[r2SCAN+rVV10] W(CO)6 on hydroxylated rutile SnO2 (110) with 4.7 on-top OH and 4.7 bridging OH groups per nm², non-dissociative adsorption, θ = 0.78 nm⁻²: net Bader charge on the adsorbate = -0.01 e, vacuum level shift on adsorption = -0.05 eV
[rev-vdW-DF2] cyclo[CCHCHCHCH]* on Ir(100): net Bader charge on the adsorbate = -0.22 e, work function change on adsorption (one adsorbate per 1.19 nm²) = -0.81 eV, highest harmonic wavenumber of the adsorbate = 3114 cm-1
[rev-vdW-DF2] Rh(CH2CHCHCH2)Cp adsorbed on Rh(211) precovered with 7.3 CO per nm², lateral cell area: 1.78 nm²: net Bader charge on the adsorbate = 0.58 e, work function change on adsorption = -1.00 eV, highest harmonic wavenumber of the adsorbate = 3169 cm-1
[rev-vdW-DF2] CH3CH2I on Mo(110) with 5.3 preadsorbed Br atoms per nm², lateral cell area: 1.12 nm²: net Bader charge on the adsorbate = -0.06 e, work function change on adsorption = -0.56 eV, highest harmonic wavenumber of the adsorbate = 3067 cm-1
[rev-vdW-DF2] Ni(CH2CHCH2)Cp adsorbed on Ni-terminated δ-Ni2Si(100) (axes b < a < c) precovered with 7.6 H per nm², 1.05 nm² cell: net Bader charge on the adsorbate = -0.46 e, work function change on adsorption = -1.28 eV, highest harmonic wavenumber of the adsorbate = 3119 cm-1
[rev-vdW-DF2] SiH2I on Si-terminated CoSi2(111) with a preadsorbed CO density of 3.6 × 10¹⁴ cm⁻², lateral cell area: 1.12 nm²: net Bader charge on the adsorbate = 0.06 e, work function change on adsorption = -0.15 eV, highest harmonic wavenumber of the adsorbate = 2113 cm-1
[rev-vdW-DF2] Ni(tmeda) adsorbed on Si-terminated NiSi2(111) precovered with 5.2 Cl per nm², 1.15 nm² cell, tmeda: tetramethylethylenediamine: net Bader charge on the adsorbate = 0.19 e, work function change on adsorption = -0.96 eV, highest harmonic wavenumber of the adsorbate = 3050 cm-1
[rev-vdW-DF2] SiH3CH3 adsorbed on Si-terminated IrSi(011) (axes b < a < c) precovered with 7.6 Si per nm², 1.57 nm² cell: net Bader charge on the adsorbate = -0.03 e, work function change on adsorption = -0.10 eV, highest harmonic wavenumber of the adsorbate = 3020 cm-1
[rev-vdW-DF2] H adatom on the mixed Ru/Si-terminated (110) surface of CsCl-type RuSi with 7.2 Cl per nm² preadsorbed, lateral cell area: 0.97 nm²: net Bader charge on the adsorbate = -0.21 e, work function change on adsorption = -0.06 eV, highest harmonic wavenumber of the adsorbate = 1719 cm-1
[rev-vdW-DF2] CCCC adsorbed on the Al/Ru-terminated RuAl(110) surface: net Bader charge on the adsorbate = -1.98 e, work function change on adsorption (one adsorbate per 1.01 nm²) = 0.22 eV, highest harmonic wavenumber of the adsorbate = 1513 cm-1
[rev-vdW-DF2] SiH3N(CH3)2 adsorbed on the Cl-precovered (8.1 nm⁻²), Si-terminated (112) surface of tetragonal MoSi2, lateral cell area: 1.24 nm² (remark: the surface itself rearranges; the layer has a lower arrangement that the search missed; may include a further rebuilding of the surface): net Bader charge on the adsorbate = 0.12 e, work function change on adsorption = -0.41 eV, highest harmonic wavenumber of the adsorbate = 3018 cm-1
[rev-vdW-DF2] F adatom on Si-terminated Mo3Si(110) at an F precoverage of 5.9 nm⁻², lateral cell area: 1.35 nm²: net Bader charge on the adsorbate = -0.85 e, work function change on adsorption = -0.04 eV, highest harmonic wavenumber of the adsorbate = 530 cm-1